Calculated properties

| formula | case | theory | remark | binding energy of occupied level 31 (counted from the highest, with levels of like energy grouped) [eV] | binding energy of occupied level 32 (counted from the highest, with levels of like energy grouped) [eV] | binding energy of occupied level 33 (counted from the highest, with levels of like energy grouped) [eV] | binding energy of occupied level 34 (counted from the highest, with levels of like energy grouped) [eV] | binding energy of occupied level 35 (counted from the highest, with levels of like energy grouped) [eV] | binding energy of occupied level 36 (counted from the highest, with levels of like energy grouped) [eV] |
|---|---|---|---|---|---|---|---|---|---|
| gaseous Co(NH2)(cod) | name: amido(1,5-cyclooctadiene)cobalt | G0W0@ωB97X-D3(BJ)//ωB97X-D3(BJ) | not checked against measurements | 17.5 | 18.3 | 19.7 | 21.7 | 22.3 | 24.0 |